First-principles data

At the rSCAN level, Al substituting for Si in BeSiSb2 (I-42d) (1 in 8) (remark: doubtful: it includes the strain energy of another functional's geometry) shows an energy of substitution of -0.31 eV.
At the PBEsol level, Pd_Pt in NiPtSr6 (P-31c) (1 out of 4) shows an energy of substitution of 0.65 eV.